Calculations on an In atom (neighbours O at 2.07, 2.09, 2.22, 2.32, 2.35 and 2.39 Å; nearest metal Ga at 2.91 Å; 3.73 Å from the defect) at interstitial H (charge 0; as H on metal; nearest metals Zn at 1.8 Å, Zn at 1.8 Å, Zn at 3.4 Å, Zn at 3.4 Å and Ga at 3.5 Å) in InGaZnO$_{4}$ (amorphous, low density, 5.53 g/cm³) with HSE06 on r2SCAN geometries (remark: a learned potential made the glass; this method's Ga and In couplings were 30 to 70% too small in two measured radicals; the isotropic part lacks core polarization; this form is never the stable one in HSE06) yield an isotropic ¹¹⁵In hyperfine coupling of -16.4 MHz, a principal ¹¹⁵In hyperfine value (smallest in size) of -16.2 MHz, a principal ¹¹⁵In hyperfine value (middle in size) of -16.3 MHz and a principal ¹¹⁵In hyperfine value (largest in size) of -16.8 MHz.